1. Cd5Hg2S7 [R3m]: PET-OMat-S (machine-learned potential) V/N 26.4 Å³ per atom
2. D022 MoAl₃, uniaxial ε_[110] = +1.6%, ε⊥ = 0: LDA density of states within about 0.2 eV of the Fermi energy 0.802 states/eV per atom, avg. Fermi velocity vF 2.897 10⁵ m/s
3. NaYSeTe [R3m], on the lattice of NaBiSeTe: PBEsol calculated minimum direct band gap 2.282 eV
4. Sr₂PbHfO₆ [Pmm2, orthorhombic]: PBE ΔEf -2.47 eV/atom
5. Al₂PSb [R3m, rhombohedral], shear strain of +1.2% between the [11̄00] and [112̄0] directions: PBEsol calculated VBM–CBM gap 0.36 eV
6. Ti2Nb3VN6 [P3m1]: rev-vdW-DF2 (remark: doubtful: it includes the strain energy of another functional's geometry) ΔEf -1.44 eV/atom
7. ZrCoAl [Amm2]: PBE total magnetic moment per atom 0.00 μB per atom
8. InAl₄Sb₅ [Cm, monoclinic]: PET-OMat-S (machine-learned potential) (remark: without LO-TO splitting) ω_max(Γ) 306 cm^-1
9. Sc₂HgO₂Te₂ [R3m, rhombohedral]: MACE-MPA-0 (machine-learned potential) (remark: doubtful: it includes the strain energy of another functional's geometry) ΔEf -1.32 eV/atom
10. LaYNb₂O₈ [C2, monoclinic], -1.5% uniaxial strain parallel to [010]: MACE-MPA-0 (machine-learned potential) energy relative to the unstrained structure 1.320 meV/atom, uniaxial tensile stress (negative in compression) -2.100 GPa
11. CoNiO₂ [R3̄m, rhombohedral], under biaxial strain of -1.2% in the (0001) plane: PBEsol calculated VBM–CBM gap 0.00 eV
12. CoFe [R3̄m, rhombohedral], cell parameters taken from PtFe: revPBE total magnetic moment per atom 2.27 μB per atom; vs experiment: unstrained CoFe (phase not stated): saturation moment per atom 2.4 μB (293 K)